Formula; Symmetry; Method; Result
Fe2Ru9Zn; P4/mmm; PET-OMat-S (machine-learned potential); "elastic constant C44 137.9 GPa; polycrystalline Poisson's ratio ν (Hill average) 0.284; speed of sound (longitudinal, polycrystalline) 5.861 km/s; shear sound speed (polycrystalline) 3.221 km/s; Θ_D (elastic) 450.3 K"
RhCoAl2; Fm-3m; PBEsol; "elastic constant C44 127.3 GPa; polycrystalline Poisson's ratio ν (Hill average) 0.285; speed of sound (longitudinal, polycrystalline) 6.784 km/s; shear sound speed (polycrystalline) 3.718 km/s; Θ_D (elastic) 535.1 K"
HfZrAg; P4/nmm; PET-MAD-S 1.6 (machine-learned potential); "elastic constant C44 73.15 GPa; polycrystalline Poisson's ratio ν (Hill average) 0.309; speed of sound (longitudinal, polycrystalline) 3.999 km/s; shear sound speed (polycrystalline) 2.104 km/s; Θ_D (elastic) 254.3 K"
Ga2Al4N5P; P3m1; PET-OMat-S (machine-learned potential); "elastic constant C44 81.93 GPa; polycrystalline Poisson's ratio ν (Hill average) 0.258; Vickers hardness predicted by an empirical model 13.18 GPa; speed of sound (longitudinal, polycrystalline) 8.249 km/s; shear sound speed (polycrystalline) 4.714 km/s; Θ_D (elastic) 676.0 K"
MoRu2Ni; P4/mmm; MACE-MPA-0 (machine-learned potential); "elastic constant C44 152.4 GPa; polycrystalline Poisson's ratio ν (Hill average) 0.307; speed of sound (longitudinal, polycrystalline) 6.465 km/s; shear sound speed (polycrystalline) 3.414 km/s; Θ_D (elastic) 477.2 K"
Te2As2Se; R-3m; PET-MAD-S 1.6+D3(BJ) (machine-learned potential); "elastic constant C44 16.32 GPa; polycrystalline Poisson's ratio ν (Hill average) 0.249"
TaAg2Cu; P4/mmm; PET-OMat-S (machine-learned potential); "elastic constant C44 62.98 GPa; polycrystalline Poisson's ratio ν (Hill average) 0.360; speed of sound (longitudinal, polycrystalline) 3.835 km/s; shear sound speed (polycrystalline) 1.792 km/s; Θ_D (elastic) 237.2 K"
Fe2PtNiN; P4/mmm; MACE-MPA-0 (machine-learned potential); "elastic constant C44 75.88 GPa; polycrystalline Poisson's ratio ν (Hill average) 0.294; speed of sound (longitudinal, polycrystalline) 4.831 km/s; shear sound speed (polycrystalline) 2.610 km/s; Θ_D (elastic) 388.0 K"
Lu8Fe2InGa5; I4/mmm; PET-OMat-S (machine-learned potential); "elastic constant C44 49.03 GPa; polycrystalline Poisson's ratio ν (Hill average) 0.276; speed of sound (longitudinal, polycrystalline) 3.525 km/s; shear sound speed (polycrystalline) 1.962 km/s; Θ_D (elastic) 236.4 K"
NaNbS2; P-6m2; PET-OMat-S (machine-learned potential); "elastic constant C44 30.92 GPa; polycrystalline Poisson's ratio ν (Hill average) 0.280; speed of sound (longitudinal, polycrystalline) 5.688 km/s; shear sound speed (polycrystalline) 3.146 km/s; Θ_D (elastic) 396.0 K"
In5GeS4; I4/m; SevenNet-l3i5 (machine-learned potential); "elastic constant C44 16.37 GPa; polycrystalline Poisson's ratio ν (Hill average) 0.300; speed of sound (longitudinal, polycrystalline) 3.471 km/s; shear sound speed (polycrystalline) 1.855 km/s; Θ_D (elastic) 218.7 K"
Pd3Ga; Pm-3m; r2SCAN; "elastic constant C44 72.33 GPa; polycrystalline Poisson's ratio ν (Hill average) 0.381; speed of sound (longitudinal, polycrystalline) 4.674 km/s; shear sound speed (polycrystalline) 2.049 km/s; Θ_D (elastic) 281.1 K"